Compound & Case & Theory & Remark & Shortest bond length O-Si [Å] & Longest bond length O-Si [Å] \\
\hline
amorphous SiO2 with 4.1 Si-CH3 per nm² & surface O atom (bonded to 2 Si; 2.8 Å below the adsorbate-free surface's top heavy atom) beside reacted hexafluorobutadiene (split into C5H3F5 (with CH3 from the slab, with no bond to the surface) and F (on Si)), coverage 0.69 per nm² & r²SCAN+rVV10 & one small patch, and a learned potential made the glass; other products may be lower & 1.61 & 1.62 \\